First-principles data

* Br16CaCd4Sr3, free-standing 2D crystal: LDA ionization energy 7.58 eV
* ordered Ga0.5Al1.5O3 (space group R3, rhombohedral), neutral vacant oxygen site (Va_O) (site 1 of 2), supercell of 40 atoms: PBE average outward relaxation of the first-neighbor shell around the defect -0.025 Å, largest displacement magnitude among host-lattice atoms 0.206 Å
* B20 GeRu, substitutional antimony impurity at the germanium site (Sb_Ge), 1-in-16 replacement: PW91 (remark: doubtful: it includes the strain energy of another functional's geometry) substitution energy E_sub 1.01 eV
* Li2CdSiO4 (space group C2/m), neutral Li vacancy, under -2.4% of biaxial strain in the (001) plane (on the ordered crystal's own axes), 24-atom cell: PBEsol (remark: doubtful: the moment doesn't fit the electron count, so bands are partly filled on this k-mesh) net spin magnetization integrated over the cell 0.899 μB, largest local spin magnetic moment μ_spin 0.173 μB
* C54 Si2Ti (001) surface, t_film = 8.6 Å: LDA electronic density of states near the Fermi level (within about 0.2 eV) 0.769 states/eV per atom
* AlO3Sc perovskite (space group Pnma, orthorhombic): TPSS computed width of the largest electronic gap close to E_F 4.865 eV, computed occupied-unoccupied gap 4.865 eV
* S2Se2VW (space group P3m1, trigonal): rev-vdW-DF2 formation energy per atom -0.82 eV/atom
* Ga3AlN4 (space group P3m1), O substituting for N (site 3 of 4), 1 in 16: r2SCAN (remark: doubtful: it includes the strain energy of another functional's geometry) substitution energy E_sub -0.51 eV
* Si7C6Ge (space group Cm): optB88-vdW (remark: doubtful: it includes the strain energy of another functional's geometry) formation energy per atom -0.04 eV/atom
* Ba2CaO6W (space group I4/m, tetragonal), neutral vacant oxygen site (Va_O) (6-fold site), supercell of 30 atoms: r2SCAN (remark: doubtful: a label or description may not fit the structure that was computed) average outward relaxation of the first-neighbor shell around the defect 0.016 Å
* hexagonal O3W (11-20) surface (space group P6/mmm, hexagonal), t_film = 12.3 Å: PBEsol conduction band minimum below the vacuum level 6.36 eV; vs measured: O3W (P21/c): electron affinity = 6.4 eV
* O2Os (001) surface (space group P42/mnm, tetragonal), t_film = 11.2 Å: PBEsol electronic density of states near the Fermi level (within about 0.2 eV) 0.401 states/eV per atom